## B20 CoSi (P2₁3), uniaxial strain ε = +1.5% along [111]
r2SCAN results
frequency of the lowest Γ-point optical mode (negative values denote imaginary frequencies): 199.8 cm-1

## Li₃NbO₄ (Imm2)
r2SCAN results
frequency of the lowest Γ-point optical mode (negative values denote imaginary frequencies): -43.67 cm-1